DFT results

According to vdW-DF, Cu3PSe4 (space group I-42m) has a lowest optical phonon at the zone centre (negative if imaginary) of 36.27 cm⁻¹.
At the r²SCAN level, Bi2 Ti1 (space group Pnma) (fixed HfBi2 cell) shows a density of states within about 0.4 eV of the Fermi level of 0.647 states/eV per atom.
At the r²SCAN+D3(BJ) level, CaS2C2O6F6 (space group R-3) (+2.4% biaxial strain in the (0001) plane, other dimensions held) shows a mean electron mass of 0.87 m_e.
According to PET-MAD-S 1.6 (machine-learned potential), Sr2CdGeN (space group P21/m) (-3% biaxial strain in the (001) plane, other dimensions held) has an energy relative to the unstrained cell of 17.76 meV/atom and a mean in-plane stress, positive in tension of -4.110 GPa.
At the r²SCAN level, Ca1 Co1 Ge2 Ru1 (space group I-4m2) (+2.4% uniaxial deformation along [001]) shows a density of states within about 0.2 eV of the Fermi level of 0.569 states/eV per atom, an energy relative to the unstrained cell of 3.208 meV/atom and a uniaxial stress, positive in tension of 2.510 GPa.
At the PBEsol level, In4GaP5 (space group I-4) shows a mean electron mass of 0.06 m_e.
According to PBEsol, Co3 Ga1 (space group I4/mmm) (fixed Rh3Ga cell) has a density of states within about 0.2 eV of the Fermi level of 1.822 states/eV per atom, a mean Fermi velocity of 1.764 10⁵ m/s, a spin polarisation near the Fermi level of -78.23 % and a largest spin moment on one atom of 1.734 μB.
According to r²SCAN+D3(BJ)-ATM+SOC, Al1 B1 Ga1 Sb3 (space group Cm) (P1 site ordering, fraction of unlike pairs = 57%) (remark: doubtful: it includes the strain energy of another functional's geometry) has an energy relative to the Cm order of 25.26 meV/atom.
At the PET-OMat-S (machine-learned potential) level, Hf1 Sn4 Ti5 (space group P4/m) shows an elastic constant C44 of 68.87 GPa, a Poisson's ratio (Hill average) of 0.275, a longitudinal speed of sound in a polycrystal of 4.886 km/s, a transverse speed of sound in a polycrystal of 2.724 km/s and an elastic Debye temperature of 332.5 K.
According to PBEsol, monoclinic Cu6Sn5 has a density of states within about 0.4 eV of the Fermi level of 0.330 states/eV per atom.
According to PET-OMat-S+D3(BJ) (machine-learned potential), Sr3Mg2Ag2As4 (space group P-3m1) has a bulk modulus of 53 GPa.
At the r²SCAN level, Ag3 Hf4 Ru1 (space group P4/mmm) shows a density of 12.60 g/cm³, a mean distance to the nearest neighbour of 2.888 Å, a lattice constant a of 3.186 Å, a lattice constant c of 14.79 Å and a mean distance from the Hf site to its first shell of neighbours of 3.078 Å.
At the PBEsol level, Co4Pd5In (space group P4/mmm) shows a density of states within about 0.2 eV of the Fermi level of 1.336 states/eV per atom, a spin polarisation near the Fermi level of -77.26 % and a largest spin moment on one atom of 1.951 μB.
According to PBEsol, B2 Fe2 Hf1 (space group I4/mmm) (+0.75% equibiaxial strain in (001)) has a net moment of 0.00 μB/atom.
According to PBEsol, Ag2 Cl6 K1 P1 (space group R3) (+1% equibiaxial strain in (0001)) has a mean electron mass of 1.20 m_e.
According to r²SCAN, Au7 Co1 (space group Fm-3m) (remark: not the ground state) has a lowest optical phonon at the zone centre (negative if imaginary) of 37.60 cm⁻¹.
At the PBEsol level, Ag1 Ba1 Bi1 Sr1 (space group F-43m) (-1% equibiaxial strain in (111)) shows a theoretical band gap of 0.00 eV.
At the optPBE-vdW level, Zr2STe3 (space group Pm) (remark: doubtful: it includes the strain energy of another functional's geometry) shows an energy of formation of -1.11 eV/atom.
According to PET-OMat-S (machine-learned potential), Al1 Ni6 S2 (space group I4mm) has a shear modulus (Hill average) of 63.68 GPa, a Young's modulus (Hill average) of 166.2 GPa, an elastic constant C11 of 202.0 GPa, an elastic constant C12 of 111.5 GPa, an elastic constant C13 of 106.2 GPa and an elastic constant C33 of 229.5 GPa.
At the LDA level, Al1 Mn1 S1 Sb1 (space group R3m) (remark: not the ground state) shows a theoretical band gap of 0.00 eV.
At the MACE-MPA-0 (machine-learned potential) level, Mn1 Ni4 Pd3 (space group Immm) shows a lowest optical phonon at the zone centre (negative if imaginary) of 107.1 cm⁻¹.
According to r²SCAN, In1 Ni2 Pd1 Sb1 (space group P3m1) has a density of states within about 0.2 eV of the Fermi level of 0.519 states/eV per atom, a shear modulus (Hill average) of 49.41 GPa, a Young's modulus (Hill average) of 132.1 GPa, an elastic constant C11 of 209.5 GPa, an elastic constant C12 of 133.0 GPa and an elastic constant C13 of 77.21 GPa.
According to HSE12s, Au7 Ni1 (space group I4/mmm) has a volume of 16.8 Å³/atom.
At the SevenNet-l3i5 (machine-learned potential) level, Cd5 S3 Se1 Te1 (space group R3m) shows a shear modulus (Hill average) of 23.94 GPa, a Young's modulus (Hill average) of 63.84 GPa, an elastic constant C11 of 93.41 GPa, an elastic constant C12 of 49.26 GPa, an elastic constant C13 of 47.81 GPa and an elastic constant C33 of 97.65 GPa.
At the BEEF-vdW level, C8H8OSe2 (space group P-1) (at p = 1 GPa) shows a theoretical band gap of 1.77 eV.
At the HSE06 level, PbRh2S6 (space group P-31m) shows a volume of 19.1 Å³/atom.
At the HSE06 level, Ir3 Ni1 Si2 (space group I-42d) shows a theoretical band gap of 0.00 eV.
According to HSE06, Mg3RuPd2InGa2 (space group Amm2) has a theoretical band gap of 0.00 eV.
According to PBEsol, Al1 Pb1 Ta4 (space group I422) has a theoretical band gap of 0.00 eV.
At the r²SCAN level, Cr1 Fe1 Se6 Sr2 (space group Fm-3m) shows an energy of formation of -0.98 eV/atom.
According to r²SCAN, O4 Ta1 Ti1 (space group P21212) has a net moment of 0.17 μB/atom.
At the rVV10 level, Re1 S4 Se2 Ta2 (space group P3m1) shows a density of states within about 0.2 eV of the Fermi level of 0.745 states/eV per atom, a spin polarisation near the Fermi level of 15.21 % and a largest spin moment on one atom of 0.417 μB.